DFT results

gaseous LaBr / PBE0-D3(BJ) (remark: a ground state's spin is unsure) / dipole moment μ: 4.20 D / highest occupied molecular orbital (HOMO) energy: -4.22 eV / calculated HOMO–LUMO gap: 2.42 eV / zero-point vibrational energy: 1.3 kJ/mol / S°(298 K): 268 J/(mol K) / harmonic wavenumber of the strongest infrared band: 225 cm-1